Ag$_{5}$In$_{3}$ in #12; DFT-PBEsol (remark: doubtful: the cells may differ in a second way, such as a distortion that only some of them made, so their differences needn't come from the stated change); formation energy -0.04 eV/atom
Hf2ReS3Se3 in Cm, -0.5% biaxial strain in the (001) plane; r2SCAN+D3(BJ); volume 21.6 Å³/atom
MgNi$_{4}$Zn$_{3}$ in #123, with the lattice vectors of MgPd$_{4}$Zn$_{3}$; DFT-r2SCAN; density of states within about 0.2 eV of the Fermi level 0.360 states/eV per atom; shear modulus (Hill average) 36.70 GPa; Young's modulus (Hill average) 89.98 GPa; elastic constant C11 101.2 GPa; elastic constant C12 18.61 GPa; elastic constant C13 45.03 GPa
Co2AuSn in P4/mmm; DFT (LDA); density of states within about 0.2 eV of the Fermi level 0.914 states/eV per atom; mean Fermi velocity 1.943 10⁵ m/s; spin polarisation near the Fermi level -57.15 %; largest spin moment on one atom 0.579 μB
SrCd3Ga2 in P6/mmm; MS2; density of states within about 0.2 eV of the Fermi level 0.328 states/eV per atom
Ca$_{2}$MgCu$_{2}$ in #71; DFT-HSE06; density of states within about 0.2 eV of the Fermi level 0.471 states/eV per atom; shear modulus (Hill average) 17.00 GPa; Young's modulus (Hill average) 44.26 GPa; Poisson's ratio (Hill average) 0.301; longitudinal speed of sound in a polycrystal 4.312 km/s; transverse speed of sound in a polycrystal 2.299 km/s
Ba$_{2}$PbO$_{2}$S$_{2}$ in #11, with the lattice vectors of Ba$_{2}$GeO$_{2}$S$_{2}$; evGW0@r2SCAN; calculated band gap 2.12 eV
SeO$_{2}$ in #26, under biaxial strain of -1.5% in the (100) plane; r2SCAN+D3(BJ); median energy of the optical transitions 7.248 eV; energy relative to the unstrained cell 1.872 meV/atom; mean in-plane stress, positive in tension -1.026 GPa
LiGaS$_{2}$ in #122; PET-OMat-S+D3(BJ) (machine-learned potential); formation energy -1.14 eV/atom
Pt7Cu in Fm-3m, +2% uniaxial strain along [111]; MEAM (force field); energy relative to the unstrained cell 3.609 meV/atom; uniaxial stress, positive in tension 3.871 GPa
NaAlSe$_{2}$ in #122, +1.6% [110] uniaxial strain; DFT-PBEsol; hole mass (harmonic mean over directions) 0.548 m_e; energy relative to the unstrained cell 0.011 meV/atom; uniaxial stress, positive in tension -0.002 GPa
Zr$_{2}$AuAg in #51; PET-OMAD-S (machine-learned potential); formation energy -0.37 eV/atom
BeZn$_{2}$Se$_{2}$Te in #156, under biaxial strain of +1.5% in the (10$\bar{1}$0) plane; DFT-HSE06; mean electron effective mass 0.16 m_e
B$_{4}$N$_{2}$PAs in #8; WC (remark: doubtful: the result may owe much to the strain of another method's geometry); calculated band gap 0.25 eV
C$_{9}$Si$_{7}$ in #156; DFT (LDA); density of states within about 0.4 eV of the Fermi level 0.170 states/eV per atom
CTe$_{2}$ in #64; rVV10; volume 32.9 Å³/atom
V$_{5}$Pt$_{7}$ in #12; DFT-PBEsol; density of states within about 0.4 eV of the Fermi level 0.880 states/eV per atom
Li$_{2}$BaSiO$_{4}$ in #121, under biaxial strain of +1% in the (100) plane; DFT-HSE06; calculated smallest direct gap 6.429 eV; median energy of the optical transitions 12.62 eV
ZnSiO$_{3}$ in #161; MACE-MPA-0 (machine-learned potential); shear modulus (Hill average) 125.8 GPa; Young's modulus (Hill average) 318.0 GPa; elastic constant C11 451.5 GPa; elastic constant C12 181.1 GPa; elastic constant C13 106.8 GPa; elastic constant C33 357.2 GPa
Li2CdSTe in P3m1; DFT-PBEsol; bulk modulus 34 GPa
IrCr2SbO8 in Cmmm, +0.75% uniaxial strain along [001]; CHGNet 0.3.0 (machine-learned potential); energy relative to the unstrained cell 0.458 meV/atom; uniaxial stress, positive in tension 1.769 GPa
MgVO$_{3}$ in #63, under biaxial strain of +2.4% in the (100) plane; DFT-r2SCAN; calculated band gap 1.78 eV
Hf$_{2}$VS$_{6}$ in #148, under 2 GPa pressure; PBEsol+DMFT; largest lasting moment of a d shell in the paramagnet 1.040 μB; largest instantaneous moment of a d shell 1.916 μB; mass enhancement of the quasiparticles 1.927
TlIn4I5 in R-3m; WC; volume 39.3 Å³/atom